Simulation summary

r2SCAN-D4//ωB97X-D3(BJ) gives the gas-phase dissociative ionization e⁻ + Si(SiH3)3 → Si(SiH3)2 + SiH3⁺ + 2 e⁻ (remark: not checked against measurements) a thermochemical onset at 0 K of 11.16 eV.
ωB97M-V//ωB97X-D3(BJ) gives the dipolar dissociation (DD) channel e⁻ + MoCl5(NCO) → [NCO]⁻ + [MoCl5]⁺ + e⁻ (gas phase) (remark: not checked against measurements) a thermochemical onset at 0 K of 7.24 eV.
ωB97M-V//ωB97X-D3(BJ) predicts that the gas-phase dissociative electron attachment e⁻ + V(O)Me3 → V(O)Me2⁻ + CH3 (remark: not checked against measurements; unsure, as CCSD(T) disagrees) has a thermochemical onset at 0 K of 0.66 eV.
r2SCAN-D4//ωB97X-D3(BJ) gives the gas-phase dissociative ionization e⁻ + GeHI2 → GeI2⁺ + H + 2 e⁻ (remark: not checked against measurements) a thermochemical onset at 0 K of 10.39 eV.
PBE0-D3(BJ)//ωB97X-D3(BJ) gives the gas-phase dissociative ionization e⁻ + Te(NMe2)(OH) → Te(OH) + NMe2⁺ + 2 e⁻ (remark: not checked against measurements; a ground state's spin is unsure; the ion is taken intact, though it has a lower isomer) a thermochemical onset at 0 K of 10.59 eV.
CCSD(T)//ωB97X-D3(BJ) predicts that the gas-phase EI fragmentation pathway MnOBr + e⁻ → MnBr + O⁺ + 2e⁻ (remark: not checked against measurements) has a thermochemical onset at 0 K of 17.44 eV.
PBE0-D3(BJ)//ωB97X-D3(BJ) gives the gas-phase dissociative ionization e⁻ + MoCpBr2 → MoCpBr + Br⁺ + 2 e⁻ (remark: not checked against measurements) a thermochemical onset at 0 K of 15.15 eV.
B2GP-PLYP-D3(BJ)//ωB97X-D3(BJ) predicts that the electron-induced cleavage of a free GaH2(OH) molecule into neutral GaH2, the OH⁺ fragment ion and 2 outgoing electrons (remark: not checked against measurements) has a thermochemical onset at 0 K of 17.55 eV.
PBE0-D3(BJ)//ωB97X-D3(BJ) predicts that the gas-phase dissociative ionization e⁻ + nacnac → CH3NC(CH3)CHCCH3 + NMe⁺ (rearranged) + 2 e⁻ (parent molecule: the neutral radical of the N,N'-dimethyl-2,4-pentanediiminato ligand) (remark: not checked against measurements) has a thermochemical onset at 0 K of 11.74 eV.
B2GP-PLYP-D3(BJ)//ωB97X-D3(BJ) predicts that the formation of the OsO3⁺/F⁻ ion pair in electron collisions with free OsO3F molecules (remark: not checked against measurements; spin-contaminated) has a thermochemical onset at 0 K of 10.49 eV.
PBE0-D3(BJ)//ωB97X-D3(BJ) predicts that the gas-phase dissociative electron attachment e⁻ + SiH3(tBu) → SiH2(tBu) + H⁻ (remark: not checked against measurements) has a thermochemical onset at 0 K of 3.14 eV.
PBE0-D3(BJ)//ωB97X-D3(BJ) predicts that dissociative ionization of gas-phase FeI2(CO)3 by electron impact to give FeI(CO)3⁺ + I + 2e⁻ (remark: not checked against measurements; a ground state's spin is unsure) has a thermochemical onset at 0 K of 9.43 eV.
PBE0-D3(BJ)//ωB97X-D3(BJ) gives the gas-phase dissociative ionization e⁻ + SnMe3(OMe) → SnMe3⁺ + OCH3 + 2 e⁻ (remark: not checked against measurements) a thermochemical onset at 0 K of 9.60 eV.
PBE0-D3(BJ)//ωB97X-D3(BJ) predicts that the gas-phase dissociative ionization e⁻ + ScCl2(OiPr) → ScCl2⁺ + OiPr + 2 e⁻ (remark: not checked against measurements) has a thermochemical onset at 0 K of 12.09 eV.
ωB97M-V//ωB97X-D3(BJ) predicts that the gas-phase ion-pair formation e⁻ + AlBr3(NCMe) → AlBr2(NCMe)⁺ + Br⁻ + e⁻ (NCMe: acetonitrile) (remark: not checked against measurements) has a thermochemical onset at 0 K of 6.86 eV.
B2GP-PLYP-D3(BJ)//ωB97X-D3(BJ) gives the reaction ZrCl4(py)(g) + e⁻ → ZrCl4⁻(g) + C5H5N(g) (py: pyridine) (remark: not checked against measurements) a thermochemical onset at 0 K of -0.45 eV.
PBE0-D3(BJ)//ωB97X-D3(BJ) gives the production of GeH3⁻ plus GeH2 by dissociative attachment of a free electron to vapor-phase GeH2(GeH3) (remark: not checked against measurements) a thermochemical onset at 0 K of 0.45 eV.
CCSD(T)//ωB97X-D3(BJ) gives Se(SH)⁻ formation through loss of neutral SH in DEA to gaseous Se(SH)2 (remark: not checked against measurements) a thermochemical onset at 0 K of 0.14 eV.
r2SCAN-D4//ωB97X-D3(BJ) gives the gas-phase dissociative electron attachment e⁻ + SnMe2(NH2)2 → SnMe2(NH2) + NH2⁻ (remark: not checked against measurements) a thermochemical onset at 0 K of 2.41 eV.
B2GP-PLYP-D3(BJ)//ωB97X-D3(BJ) gives the gas-phase ion-pair formation e⁻ + PMe2(NHtBu) → PMe2⁻ + NHtBu⁺ (rearranged) + e⁻ (remark: not checked against measurements) a thermochemical onset at 0 K of 7.60 eV.
CCSD(T)//ωB97X-D3(BJ) gives the gas-phase ion-pair formation e⁻ + NI2 → NI⁺ + I⁻ + e⁻ (remark: not checked against measurements) a thermochemical onset at 0 K of 7.93 eV.
ωB97M-V//ωB97X-D3(BJ) gives the reaction V(O)H(g) + e⁻ → VH⁻(g) + O(g) (remark: not checked against measurements; unsure, as CCSD(T) disagrees) a thermochemical onset at 0 K of 5.60 eV.
ωB97M-V//ωB97X-D3(BJ) gives the gas-phase dissociative ionization e⁻ + IrCp(cod) → IrCp⁺ + cod + 2 e⁻ (cod: 1,5-cyclooctadiene) (remark: not checked against measurements) a thermochemical onset at 0 K of 11.54 eV.
PBE0-D3(BJ)//ωB97X-D3(BJ) predicts that the electron-induced fragmentation of a free ZnH(NiPr2) molecule into ZnH + NiPr2⁺ + 2e⁻ with the ion in a rearranged structure (remark: not checked against measurements) has a thermochemical onset at 0 K of 8.10 eV.